When rhombohedral perovskite LaNiO3 is calculated with r2SCAN, the magnetic moment is 0.2 μB per atom.